Relaxed structures from a DFT study of Re on Ga's site in GaAlSb2 (P-4m2)

They can include metastable forms and reference structures, such as a clean host or a free molecule. Learned potentials proposed many of the starting structures, and made any amorphous part.

A periodic cell (Al24Ga23ReSb48, charge +2, atomic moments summing to 1.6 μB), relaxed in r2SCAN+rVV10:
96
Lattice="8.6766 0 -12.2576 4.3383 13.0149 -6.1288 8.6766 4.3383 12.2576" pbc="T T T"
Sb 10.859 8.683 -13.782
Sb 10.854 13.015 -13.764
Sb 15.185 13.022 -13.758
Ga 13.02 8.679 -12.257
Ga 13.017 13.012 -12.239
Sb 8.685 2.119 -10.79
Sb 8.684 6.502 -10.738
Sb 13.021 6.514 -10.739
Sb 13.017 10.844 -10.732
Sb 8.68 10.855 -10.729
Sb 17.356 15.203 -10.727
Al 10.88 2.153 -9.184
Al 10.855 6.503 -9.202
Al 10.852 10.833 -9.191
Al 15.184 10.838 -9.193
Al 15.186 15.176 -9.192
Sb 6.519 4.326 -7.659
Sb 10.836 4.339 -7.66
Sb 6.522 8.669 -7.652
Sb 15.181 8.67 -7.654
Sb 10.833 13.012 -7.665
Sb 15.166 13.01 -7.659
Sb 10.852 8.666 -7.649
Sb 6.459 13.023 -7.624
Ga 8.681 4.332 -6.129
Ga 13.02 4.334 -6.142
Ga 8.69 8.663 -6.131
Ga 13.026 8.673 -6.125
Re 4.347 13 -6.121
Ga 8.703 13.017 -6.09
Ga 13.002 13.011 -6.127
Ga 17.328 13.003 -6.138
Sb 4.341 2.166 -4.599
Sb 8.68 2.174 -4.603
Sb 4.345 6.507 -4.604
Sb 8.682 6.503 -4.609
Sb 13.016 6.495 -4.602
Sb 8.681 10.836 -4.61
Sb 13.008 10.847 -4.609
Sb 17.348 10.847 -4.609
Sb 4.328 10.869 -4.636
Sb 13.012 15.188 -4.618
Sb 17.339 15.171 -4.614
Al 6.513 2.17 -3.064
Al 6.518 6.507 -3.072
Al 10.85 6.507 -3.067
Al 15.202 6.535 -3.083
Al 10.852 10.845 -3.06
Al 6.537 10.866 -3.053
Al 15.181 10.859 -3.077
Al 19.516 10.861 -3.08
Al 10.858 15.182 -3.063
Al 15.168 15.184 -3.065
Al 19.478 15.202 -3.05
Sb 2.191 4.347 -1.531
Sb 6.521 4.341 -1.532
Sb 10.855 4.338 -1.536
Sb 15.234 4.341 -1.476
Sb 6.494 8.682 -1.537
Sb 10.842 8.676 -1.531
Sb 15.168 8.684 -1.535
Sb 10.845 13.017 -1.525
Sb 15.179 13.02 -1.527
Ga 17.353 8.716 -0.062
Ga 8.686 4.343 0.002
Ga 12.984 4.338 0.041
Ga 4.359 4.351 -0.008
Ga 8.676 8.685 -0.018
Ga 13.005 8.686 -0.01
Ga 8.696 13.015 0.012
Ga 13.013 13.003 -0.01
Ga 17.343 13.025 -0.014
Sb 4.348 2.189 1.518
Sb 8.675 6.522 1.509
Sb 13.009 6.525 1.515
Sb 8.671 10.846 1.519
Sb 13.014 10.849 1.521
Sb 13.015 15.19 1.499
Al 10.843 10.836 3.05
Al 10.866 15.154 3.046
Al 15.166 15.153 3.044
Al 6.512 6.508 3.055
Al 10.835 6.509 3.058
Al 15.154 6.487 3.071
Al 15.182 10.836 3.054
Sb 6.505 4.342 4.594
Sb 10.843 4.341 4.595
Sb 10.842 8.675 4.598
Sb 10.82 13.008 4.601
Ga 8.674 4.338 6.107
Ga 13.001 4.341 6.126
Ga 8.674 8.691 6.111
Ga 13.001 8.673 6.118
Ga 13.007 12.98 6.078
Sb 8.671 6.509 7.624
Al 10.822 6.547 9.165

A periodic cell (Al24Ga23ReSb48), relaxed in r2SCAN+rVV10 with forces of up to 0.32 eV/Å left:
96
Lattice="8.6766 0 -12.2576 4.3383 13.0149 -6.1288 8.6766 4.3383 12.2576" pbc="T T T"
Sb 10.845 8.681 -13.782
Sb 10.846 13.02 -13.775
Sb 15.188 13.014 -13.781
Ga 13.015 8.674 -12.26
Ga 13.019 13.011 -12.259
Sb 8.674 2.094 -10.786
Sb 8.679 6.499 -10.742
Sb 13.016 6.508 -10.741
Sb 13.014 10.847 -10.736
Sb 8.668 10.851 -10.726
Sb 17.361 15.187 -10.729
Al 10.841 2.162 -9.202
Al 10.847 6.5 -9.2
Al 10.845 10.838 -9.194
Al 15.184 10.842 -9.197
Al 15.188 15.179 -9.195
Sb 6.507 4.329 -7.656
Sb 10.847 4.338 -7.654
Sb 6.502 8.67 -7.654
Sb 10.845 8.667 -7.651
Sb 15.182 8.677 -7.653
Sb 10.838 13.014 -7.66
Sb 15.179 13.012 -7.653
Sb 6.455 13.021 -7.615
Ga 4.335 4.335 -6.126
Ga 8.678 4.333 -6.134
Ga 13.018 4.334 -6.132
Ga 8.674 8.673 -6.133
Ga 13.018 8.667 -6.126
Ga 8.672 13.01 -6.125
Ga 13.007 13.012 -6.136
Ga 17.351 13.013 -6.134
Sb 4.333 2.164 -4.603
Sb 8.679 2.17 -4.607
Sb 4.335 6.512 -4.604
Sb 8.681 6.507 -4.611
Sb 13.018 6.5 -4.598
Sb 8.678 10.842 -4.606
Sb 13.013 10.847 -4.611
Sb 17.349 10.848 -4.61
Sb 4.336 10.901 -4.634
Sb 13.014 15.184 -4.61
Sb 17.348 15.181 -4.606
Al 6.509 2.167 -3.069
Al 6.511 6.504 -3.072
Al 10.846 6.506 -3.065
Al 15.194 6.506 -3.063
Al 6.512 10.846 -3.069
Al 10.846 10.84 -3.069
Al 15.182 10.845 -3.069
Al 19.516 10.848 -3.068
Al 15.181 15.18 -3.067
Al 19.512 15.193 -3.064
Sb 2.17 4.343 -1.524
Sb 6.514 4.338 -1.527
Sb 10.855 4.338 -1.531
Sb 15.235 4.342 -1.478
Sb 6.504 8.675 -1.529
Sb 10.848 8.677 -1.522
Sb 15.183 8.677 -1.531
Sb 10.842 13.013 -1.529
Sb 15.179 13.015 -1.525
Ga 4.344 4.335 -0.006
Ga 8.686 4.335 -0.006
Ga 13.02 4.334 0.006
Ga 8.675 8.67 -0.006
Ga 13.018 8.671 -0.002
Ga 17.353 8.665 -0.012
Ga 8.679 13.013 -0.001
Ga 13.011 13.012 -0.005
Ga 17.348 13.017 0.001
Ga 17.35 17.347 -0.001
Sb 4.334 2.172 1.521
Sb 8.672 6.505 1.521
Sb 13.01 6.508 1.524
Sb 8.675 10.844 1.516
Sb 13.012 10.847 1.518
Sb 13.011 15.185 1.516
Al 6.506 2.166 3.058
Al 6.504 6.506 3.062
Al 10.842 6.505 3.061
Al 15.18 6.499 3.057
Al 10.844 10.838 3.059
Al 15.184 10.84 3.058
Al 10.853 15.182 3.068
Al 15.169 15.182 3.07
Sb 6.508 4.337 4.6
Sb 10.843 4.338 4.602
Sb 10.845 8.674 4.604
Sb 10.842 13.011 4.599
Ga 8.675 4.335 6.124
Ga 8.675 8.675 6.124
Ga 13.006 13.021 6.126
Re 13.015 17.331 6.105
Sb 8.675 6.509 7.643
Al 10.834 6.515 9.193

A periodic cell (Al24Ga23ReSb48, charge +2, atomic moments summing to 1.7 μB), relaxed in r2SCAN+rVV10:
96
Lattice="8.6766 0 -12.2576 4.3383 13.0149 -6.1288 8.6766 4.3383 12.2576" pbc="T T T"
Sb 10.857 8.682 -13.783
Sb 10.85 13.017 -13.76
Sb 15.188 13.021 -13.756
Ga 13.019 8.681 -12.253
Ga 13.019 13.012 -12.236
Sb 8.678 2.142 -10.782
Sb 8.684 6.508 -10.73
Sb 13.021 6.511 -10.741
Sb 8.681 10.846 -10.726
Sb 13.014 10.842 -10.731
Sb 17.352 15.2 -10.728
Al 10.882 2.153 -9.18
Al 10.859 6.506 -9.198
Al 10.852 10.834 -9.186
Al 15.182 10.843 -9.195
Al 15.184 15.178 -9.189
Sb 6.521 4.335 -7.655
Sb 10.839 4.336 -7.661
Sb 6.528 8.664 -7.655
Sb 15.182 8.677 -7.658
Sb 10.838 13.014 -7.667
Sb 15.163 13.01 -7.659
Sb 10.856 8.665 -7.647
Sb 6.475 13.014 -7.618
Ga 8.683 4.33 -6.126
Ga 13.026 4.33 -6.147
Ga 8.693 8.664 -6.129
Ga 13.029 8.67 -6.124
Ga 8.716 13.016 -6.083
Ga 13.004 13.013 -6.123
Ga 17.324 13.003 -6.137
Sb 4.341 2.162 -4.601
Sb 8.679 2.169 -4.602
Sb 4.346 6.505 -4.608
Sb 8.683 6.501 -4.612
Sb 13.011 6.486 -4.609
Sb 8.68 10.831 -4.609
Sb 13.008 10.841 -4.614
Sb 17.348 10.843 -4.612
Sb 4.34 10.871 -4.645
Sb 13.011 15.184 -4.614
Sb 17.343 15.166 -4.61
Al 6.512 2.177 -3.063
Al 6.519 6.51 -3.072
Al 10.848 6.512 -3.067
Al 15.2 6.538 -3.093
Al 10.853 10.848 -3.062
Al 15.178 10.855 -3.08
Al 19.516 10.861 -3.082
Al 10.855 15.183 -3.063
Al 15.17 15.187 -3.066
Al 19.484 15.203 -3.05
Al 6.543 10.866 -3.044
Sb 6.526 4.345 -1.528
Sb 10.855 4.34 -1.539
Sb 15.219 4.342 -1.484
Sb 2.19 4.353 -1.53
Sb 6.496 8.676 -1.533
Sb 10.841 8.68 -1.532
Sb 15.164 8.682 -1.535
Sb 10.843 13.017 -1.528
Sb 15.179 13.015 -1.531
Ga 17.35 8.726 -0.061
Ga 8.691 4.341 0.005
Ga 12.975 4.338 0.045
Ga 4.361 4.353 -0.008
Ga 8.678 8.687 -0.013
Ga 13.001 8.689 -0.007
Ga 8.698 13.017 0.016
Ga 13.012 13.005 -0.012
Ga 17.342 13.018 -0.015
Sb 4.346 2.188 1.516
Sb 8.67 6.516 1.506
Sb 13.008 6.524 1.517
Sb 8.67 10.844 1.519
Sb 13.01 10.85 1.517
Sb 13.013 15.187 1.499
Al 10.841 10.838 3.049
Al 15.177 10.835 3.049
Al 15.164 15.146 3.043
Al 10.863 15.152 3.044
Al 6.511 6.514 3.056
Al 10.83 6.512 3.055
Al 15.148 6.491 3.078
Sb 6.509 4.343 4.587
Sb 10.842 4.344 4.592
Sb 10.842 8.677 4.596
Sb 10.817 13.007 4.6
Ga 8.674 4.339 6.106
Ga 12.996 4.335 6.128
Ga 8.672 8.689 6.111
Ga 13.003 8.668 6.113
Ga 13.008 12.973 6.069
Re 13.015 17.35 6.126
Sb 8.678 6.507 7.625
Al 10.826 6.545 9.171

A periodic cell (Al24Ga23ReSb48), relaxed in r2SCAN+rVV10 with forces of up to 0.34 eV/Å left:
96
Lattice="8.6766 0 -12.2576 4.3383 13.0149 -6.1288 8.6766 4.3383 12.2576" pbc="T T T"
Sb 10.845 8.684 -13.785
Sb 10.84 13.013 -13.774
Sb 15.19 13.014 -13.778
Ga 13.014 8.674 -12.26
Ga 8.673 13.01 -12.251
Ga 13.017 13.01 -12.26
Re 8.674 0.013 -12.236
Sb 8.67 2.125 -10.766
Sb 8.674 6.498 -10.733
Sb 13.013 6.504 -10.739
Sb 8.674 10.838 -10.733
Sb 13.012 10.842 -10.736
Sb 17.352 15.183 -10.736
Al 10.853 2.158 -9.203
Al 10.845 6.505 -9.196
Al 10.844 10.844 -9.194
Al 15.181 10.845 -9.196
Sb 6.513 4.335 -7.66
Sb 10.843 4.329 -7.664
Sb 6.509 8.67 -7.656
Sb 10.845 8.674 -7.655
Sb 15.183 8.675 -7.655
Sb 10.839 13.014 -7.654
Sb 15.183 13.014 -7.655
Sb 6.443 13.009 -7.617
Ga 8.68 4.335 -6.133
Ga 13.014 4.332 -6.136
Ga 8.676 8.671 -6.132
Ga 13.016 8.671 -6.13
Ga 8.667 13.011 -6.127
Ga 13.012 13.011 -6.133
Ga 17.351 13.011 -6.13
Sb 4.338 10.893 -4.651
Sb 4.333 2.168 -4.602
Sb 8.678 2.167 -4.61
Sb 4.338 6.501 -4.609
Sb 8.674 6.503 -4.608
Sb 13.016 6.498 -4.607
Sb 8.678 10.839 -4.61
Sb 13.012 10.843 -4.61
Sb 17.351 10.844 -4.606
Sb 13.012 15.181 -4.612
Sb 17.348 15.18 -4.608
Al 6.508 2.167 -3.069
Al 10.845 2.169 -3.066
Al 6.506 6.508 -3.067
Al 10.846 6.505 -3.067
Al 15.188 6.509 -3.063
Al 10.845 10.842 -3.067
Al 15.18 10.849 -3.069
Al 6.511 10.853 -3.071
Al 19.521 10.852 -3.069
Al 15.179 15.182 -3.067
Al 19.516 15.193 -3.07
Sb 2.172 4.344 -1.533
Sb 6.511 4.336 -1.53
Sb 10.853 4.338 -1.524
Sb 15.244 4.331 -1.489
Sb 6.504 8.68 -1.531
Sb 10.847 8.673 -1.526
Sb 15.181 8.68 -1.531
Sb 10.846 13.014 -1.53
Sb 15.182 13.014 -1.525
Ga 4.342 4.338 -0.008
Ga 8.68 4.336 -0.003
Ga 13.023 4.337 0.004
Ga 8.677 8.675 -0.007
Ga 13.016 8.675 -0.001
Ga 17.354 8.674 -0.012
Ga 8.684 13.011 0.001
Ga 13.013 13.01 -0.004
Ga 17.35 13.007 -0.002
Sb 4.344 2.17 1.516
Sb 8.674 6.506 1.518
Sb 13.005 6.508 1.523
Sb 8.675 10.841 1.521
Sb 13.011 10.844 1.521
Sb 13.012 15.178 1.517
Al 6.507 2.17 3.061
Al 6.505 6.507 3.06
Al 10.84 6.508 3.065
Al 15.17 6.498 3.063
Al 10.843 10.842 3.062
Al 15.18 10.844 3.06
Al 10.847 15.174 3.062
Al 15.177 15.175 3.062
Sb 6.51 4.339 4.603
Sb 10.847 4.337 4.603
Sb 10.845 8.676 4.604
Sb 10.84 13.008 4.603
Ga 8.679 4.335 6.128
Ga 8.676 8.676 6.125
Ga 13.016 8.671 6.123
Ga 13.014 13.008 6.122
Sb 8.674 6.507 7.647
Al 10.837 6.511 9.194

A periodic cell (Al24Ga23ReSb48, charge -1, atomic moments summing to 0.6 μB), relaxed in r2SCAN+rVV10:
96
Lattice="8.6766 0 -12.2576 4.3383 13.0149 -6.1288 8.6766 4.3383 12.2576" pbc="T T T"
Al 10.868 10.85 -15.346
Sb 10.86 8.676 -13.8
Sb 10.849 13.011 -13.787
Sb 15.186 13.008 -13.785
Ga 8.696 8.672 -12.276
Ga 13.019 8.671 -12.263
Ga 8.689 13.008 -12.258
Ga 13.017 13.013 -12.262
Re 8.721 0.096 -12.237
Ga 8.677 4.319 -12.235
Sb 8.696 10.83 -10.751
Sb 8.642 2.164 -10.675
Sb 8.681 6.512 -10.742
Sb 13.015 6.502 -10.738
Sb 13.02 10.842 -10.737
Sb 17.361 15.177 -10.734
Al 6.48 2.193 -9.153
Al 10.843 2.174 -9.179
Al 6.514 6.509 -9.194
Al 10.845 6.507 -9.194
Al 10.852 10.845 -9.193
Al 15.189 10.844 -9.194
Sb 6.5 8.669 -7.655
Sb 15.184 8.673 -7.652
Sb 6.435 12.957 -7.666
Sb 15.193 13.014 -7.651
Sb 10.858 4.344 -7.643
Sb 6.493 4.361 -7.625
Sb 10.845 8.675 -7.649
Sb 10.838 13.012 -7.648
Ga 8.635 13.001 -6.155
Ga 4.331 4.34 -6.105
Ga 8.681 4.338 -6.128
Ga 13.023 4.338 -6.119
Ga 4.34 8.713 -6.098
Ga 8.666 8.674 -6.131
Ga 13.016 8.667 -6.123
Ga 13.016 13.012 -6.136
Ga 17.369 13.021 -6.131
Sb 4.337 10.964 -4.681
Sb 4.333 2.159 -4.598
Sb 8.683 2.167 -4.604
Sb 4.334 6.512 -4.601
Sb 8.676 6.505 -4.602
Sb 13.028 6.501 -4.589
Sb 8.674 10.841 -4.606
Sb 13.017 10.843 -4.61
Sb 17.356 10.845 -4.609
Sb 13.015 15.179 -4.606
Sb 17.36 15.194 -4.612
Al 6.509 2.163 -3.065
Al 10.853 2.171 -3.063
Al 2.171 6.493 -3.061
Al 6.503 6.503 -3.061
Al 10.847 6.503 -3.062
Al 6.486 10.848 -3.087
Al 10.842 10.84 -3.072
Al 15.187 10.837 -3.066
Al 10.833 15.177 -3.076
Al 15.193 15.182 -3.073
Al 15.2 6.486 -3.046
Sb 2.16 4.322 -1.523
Sb 6.509 4.333 -1.52
Sb 10.864 4.338 -1.519
Sb 15.312 4.314 -1.484
Sb 6.51 8.682 -1.531
Sb 10.854 8.675 -1.522
Sb 15.194 8.671 -1.522
Sb 10.846 13.008 -1.53
Sb 15.192 13.011 -1.532
Ga 4.332 4.327 0
Ga 8.687 4.332 -0.005
Ga 13.075 4.34 -0.033
Ga 8.679 8.672 -0.005
Ga 13.025 8.67 0.004
Ga 8.675 13.009 -0.003
Ga 13.021 13.011 -0.011
Sb 4.323 2.155 1.517
Sb 8.675 6.502 1.523
Sb 13.02 6.498 1.522
Sb 8.684 10.839 1.523
Sb 13.019 10.845 1.519
Sb 13.018 15.172 1.513
Al 15.203 15.154 3.033
Al 6.505 6.503 3.064
Al 10.852 6.505 3.058
Al 10.853 10.845 3.068
Al 10.855 15.187 3.067
Sb 6.511 4.33 4.603
Sb 10.855 4.335 4.602
Sb 10.852 8.672 4.605
Sb 10.859 13.013 4.603
Ga 8.685 4.332 6.127
Ga 8.682 8.675 6.125
Sb 8.677 6.508 7.644
Al 10.838 6.48 9.2

A periodic cell (Al24Ga23ReSb48, charge +1, atomic moments summing to 0.8 μB), relaxed in r2SCAN+rVV10 with forces of up to 0.13 eV/Å left:
96
Lattice="8.6766 0 -12.2576 4.3383 13.0149 -6.1288 8.6766 4.3383 12.2576" pbc="T T T"
Sb 10.846 8.684 -13.784
Sb 10.842 13.013 -13.761
Sb 15.187 13.018 -13.758
Ga 13.014 8.677 -12.259
Re 8.674 0.007 -12.248
Ga 13.013 13.013 -12.241
Sb 8.673 2.133 -10.772
Sb 8.678 6.504 -10.732
Sb 13.015 6.508 -10.74
Sb 8.676 10.845 -10.726
Sb 13.012 10.84 -10.733
Sb 17.353 15.194 -10.728
Al 10.872 2.15 -9.19
Al 10.849 6.508 -9.198
Al 10.848 10.844 -9.187
Al 15.182 10.843 -9.192
Sb 6.517 4.337 -7.659
Sb 10.839 4.331 -7.667
Sb 6.513 8.669 -7.65
Sb 10.851 8.672 -7.651
Sb 15.183 8.674 -7.654
Sb 10.843 13.015 -7.653
Sb 15.179 13.013 -7.655
Sb 6.458 13.012 -7.614
Ga 8.681 4.335 -6.13
Ga 13.018 4.332 -6.141
Ga 8.684 8.667 -6.13
Ga 13.022 8.674 -6.125
Ga 8.686 13.013 -6.111
Ga 13.013 13.011 -6.128
Ga 17.344 13.008 -6.131
Sb 4.333 2.167 -4.595
Sb 8.678 2.172 -4.604
Sb 4.342 6.5 -4.61
Sb 8.676 6.502 -4.607
Sb 13.017 6.494 -4.605
Sb 8.681 10.836 -4.609
Sb 13.01 10.844 -4.608
Sb 17.349 10.844 -4.608
Sb 4.338 10.889 -4.646
Sb 13.011 15.183 -4.615
Sb 17.343 15.175 -4.607
Al 6.508 2.169 -3.062
Al 10.845 2.17 -3.059
Al 6.508 6.509 -3.069
Al 10.846 6.506 -3.065
Al 15.199 6.53 -3.078
Al 10.848 10.846 -3.06
Al 6.531 10.866 -3.055
Al 15.18 10.855 -3.072
Al 19.52 10.857 -3.077
Al 15.173 15.186 -3.066
Al 19.496 15.2 -3.057
Sb 6.515 4.34 -1.529
Sb 10.85 4.34 -1.524
Sb 15.229 4.338 -1.484
Sb 2.177 4.352 -1.532
Sb 6.497 8.682 -1.535
Sb 10.845 8.674 -1.528
Sb 15.176 8.684 -1.53
Sb 10.844 13.018 -1.527
Sb 15.182 13.019 -1.527
Ga 4.348 4.345 -0.009
Ga 8.681 4.341 0.001
Ga 13.004 4.338 0.021
Ga 8.677 8.683 -0.012
Ga 13.011 8.681 -0.002
Ga 17.354 8.694 -0.027
Ga 8.692 13.013 0.013
Ga 13.013 13.005 -0.01
Ga 17.343 13.015 -0.003
Sb 4.347 2.178 1.515
Sb 8.674 6.514 1.513
Sb 13.008 6.515 1.522
Sb 8.672 10.841 1.523
Sb 13.012 10.846 1.522
Sb 13.013 15.183 1.5
Al 6.512 2.17 3.064
Al 6.508 6.512 3.057
Al 10.838 6.513 3.062
Al 15.157 6.491 3.076
Al 10.843 10.842 3.057
Al 15.18 10.844 3.056
Al 10.861 15.162 3.052
Al 15.164 15.157 3.052
Sb 6.507 4.342 4.595
Sb 10.847 4.342 4.598
Sb 10.846 8.678 4.601
Sb 10.835 13.009 4.603
Ga 8.677 4.339 6.112
Ga 13.002 4.338 6.138
Ga 8.677 8.685 6.117
Ga 13.01 8.668 6.121
Ga 13.01 12.999 6.109
Sb 8.675 6.508 7.631
Al 10.824 6.532 9.184

A periodic cell (Al12Ga11ReSb24, charge +2, net moment 2 μB), relaxed in HSE06:
48
Lattice="-4.3383 -8.6766 -6.1288 4.3383 -8.6766 6.1288 -8.6766 4.3383 6.1288" pbc="T T T"
Re -4.336 -8.665 -6.068
Al -6.54 -6.531 -3.058
Sb -2.188 -12.998 -1.532
Sb -6.492 -8.682 -1.523
Sb -2.182 -8.678 -1.515
Sb -6.53 -4.35 -1.544
Sb -2.203 -4.342 -1.542
Ga -4.352 -12.993 0.002
Ga -4.343 -8.679 0.021
Ga -8.665 -4.355 0.048
Ga -4.365 -4.356 0
Sb -0.006 -15.151 1.485
Sb -4.343 -10.855 1.545
Sb -8.668 -6.534 1.528
Sb -4.333 -6.509 1.523
Sb 0.017 -6.521 1.548
Sb -8.669 -2.16 1.514
Sb -4.344 -2.19 1.52
Sb -0.011 -2.191 1.471
Sb 0.009 -10.825 1.553
Al -6.534 -10.817 3.049
Al -2.172 -10.853 3.07
Al -10.826 -6.482 3.054
Al -6.494 -6.5 3.057
Al -2.168 -6.5 3.058
Al -10.816 -2.193 3.057
Al -6.508 -2.189 3.055
Al -2.201 -2.159 3.071
Sb -6.473 -8.673 4.586
Sb -2.142 -8.674 4.581
Sb -6.507 -4.343 4.592
Sb -2.161 -4.336 4.584
Sb -6.491 -0.017 4.581
Sb -6.581 -13.016 4.651
Sb 2.226 -8.672 4.672
Ga -8.659 -8.597 6.047
Ga -8.676 -0.071 6.044
Ga -4.308 -8.679 6.118
Ga -8.667 -4.334 6.111
Ga -4.335 -4.333 6.101
Ga -4.333 -0.004 6.117
Ga -0.036 -8.676 6.193
Sb -4.332 -6.5 7.623
Sb -4.335 -2.178 7.628
Sb -0.021 -6.474 7.664
Al -6.467 -6.533 9.178
Al -2.205 -6.542 9.182
Al -6.466 -2.13 9.184

A periodic cell (Al12Ga11ReSb24, charge -1, net moment 1 μB), relaxed in HSE06:
48
Lattice="-4.3383 -8.6766 -6.1288 4.3383 -8.6766 6.1288 -8.6766 4.3383 6.1288" pbc="T T T"
Al -2.205 -10.86 -3.079
Al -2.201 -6.507 -3.078
Al -6.528 -6.498 -3.046
Sb -2.162 -13.034 -1.547
Sb -6.519 -8.678 -1.53
Sb -2.157 -8.683 -1.546
Sb -6.517 -4.33 -1.512
Sb -2.161 -4.345 -1.537
Ga -0.009 -13.103 0.022
Ga -4.328 -8.675 -0.024
Ga -0.006 -8.693 0.01
Re -12.912 -4.344 -0.029
Ga -8.706 -4.342 -0.016
Ga -4.332 -4.337 0
Ga -0.006 -4.291 0.024
Sb -0.049 -15.315 1.533
Sb 0.023 -10.884 1.518
Sb -4.318 -10.848 1.492
Sb -8.695 -6.513 1.522
Sb -4.341 -6.517 1.521
Sb 0.02 -6.508 1.522
Sb -8.702 -2.175 1.515
Sb -4.344 -2.172 1.527
Sb -0.051 -2.067 1.516
Al -6.489 -10.851 3.017
Al -2.157 -10.858 3.054
Al -6.521 -6.525 3.061
Al -2.162 -6.528 3.056
Al -6.527 -2.173 3.051
Al -2.183 -2.188 3.085
Sb -6.512 -13.025 4.526
Sb -6.525 -8.705 4.583
Sb -2.148 -8.696 4.592
Sb -2.183 -4.369 4.602
Sb -6.52 -4.346 4.588
Sb -6.526 -0.004 4.586
Sb 2.307 -8.707 4.666
Ga -4.341 -8.697 6.1
Ga 0.064 -8.702 6.088
Ga -4.352 -4.364 6.128
Ga 0.007 -4.362 6.116
Ga -4.356 -0.006 6.121
Sb -4.344 -6.54 7.639
Sb 0.009 -6.538 7.628
Sb -4.347 -2.18 7.637
Al -6.493 -6.51 9.202
Al -2.158 -6.528 9.152
Al -6.494 -2.212 9.211

A periodic cell (Al12Ga11ReSb24, charge +4), relaxed in HSE06 with forces of up to 0.20 eV/Å left:
48
Lattice="-4.3383 -8.6766 -6.1288 4.3383 -8.6766 6.1288 -8.6766 4.3383 6.1288" pbc="T T T"
Al -6.513 -6.551 -3.087
Sb -6.511 -4.375 -1.554
Sb -2.191 -12.979 -1.52
Sb -6.498 -8.673 -1.499
Sb -2.17 -8.653 -1.495
Sb -2.163 -4.332 -1.51
Re -0.015 -17.314 -0.016
Ga -4.345 -12.995 -0.012
Ga -4.337 -8.702 -0.001
Ga -8.646 -4.37 0.001
Ga -4.346 -4.35 -0.031
Sb -0.021 -2.068 1.447
Sb 0.038 -15.205 1.467
Sb 0.009 -10.83 1.547
Sb -8.675 -6.529 1.542
Sb -4.323 -6.496 1.544
Sb 0.01 -6.497 1.548
Sb -8.669 -2.182 1.492
Sb -4.346 -2.186 1.534
Sb -4.338 -10.858 1.575
Al -6.538 -10.841 3.038
Al -6.492 -6.532 3.043
Al -6.525 -2.188 3.048
Al -2.152 -10.857 3.067
Al -10.824 -6.479 3.058
Al -2.154 -6.522 3.058
Al -10.795 -2.172 3.053
Al -2.2 -2.164 3.065
Sb -6.498 -8.694 4.603
Sb -2.17 -8.691 4.598
Sb -6.513 -4.344 4.61
Sb -2.158 -4.326 4.598
Sb -6.508 -0.012 4.597
Sb -6.586 -13.032 4.673
Sb 2.196 -8.683 4.702
Ga -4.333 -8.672 6.103
Ga -8.669 -8.627 6.08
Ga -8.657 -4.339 6.128
Ga -4.333 -4.341 6.078
Ga -8.657 -0.027 6.101
Ga -4.346 -0.021 6.091
Ga -0.072 -8.662 6.183
Sb -4.343 -6.5 7.63
Sb -4.352 -2.171 7.646
Sb -0.009 -6.476 7.674
Al -6.48 -6.522 9.168
Al -2.194 -6.546 9.157
Al -6.483 -2.133 9.191

A periodic cell (Al12Ga11ReSb24, charge -2, net moment 2 μB), relaxed in HSE06:
48
Lattice="-4.3383 -8.6766 -6.1288 4.3383 -8.6766 6.1288 -8.6766 4.3383 6.1288" pbc="T T T"
Al -6.479 -6.489 -3.069
Al -2.188 -6.477 -3.055
Al -2.18 -10.867 -3.047
Sb -2.155 -13.049 -1.533
Sb -6.515 -8.662 -1.531
Sb -2.147 -8.67 -1.546
Sb -6.483 -4.32 -1.524
Sb -2.125 -4.308 -1.528
Ga -4.322 -8.668 -0.022
Ga -0.008 -8.675 0.014
Ga -8.68 -4.325 -0.034
Ga -4.305 -4.313 -0.011
Ga -0.023 -13.14 0.061
Ga 0.012 -4.224 0.064
Sb 0.01 -15.368 1.534
Sb 0.009 -10.882 1.493
Sb -4.331 -10.843 1.498
Sb -8.687 -6.496 1.525
Sb -4.342 -6.497 1.516
Sb -0.002 -6.475 1.497
Sb -8.691 -2.167 1.526
Sb -4.325 -2.156 1.53
Sb 0.023 -1.999 1.541
Al -2.157 -10.845 3.049
Al -6.49 -10.88 3.057
Al 2.151 -10.825 3.064
Al -6.52 -6.522 3.066
Al -2.168 -6.513 3.056
Al 2.147 -6.538 3.061
Al -6.511 -2.151 3.056
Al -2.136 -2.167 3.068
Sb -6.527 -13.017 4.618
Sb -6.554 -8.7 4.59
Sb -2.201 -8.682 4.592
Sb 2.191 -8.68 4.611
Sb -6.516 -4.334 4.59
Sb -2.187 -4.349 4.6
Sb -6.519 0.016 4.599
Ga -4.377 -8.683 6.114
Ga 0.009 -8.685 6.081
Ga -4.349 -4.354 6.139
Ga 0.005 -4.361 6.119
Ga -4.344 0.004 6.133
Sb 0.013 -6.53 7.643
Sb -4.344 -6.526 7.664
Sb -4.346 -2.173 7.656
Al -2.147 -6.482 9.189
Re -4.343 -4.345 12.18
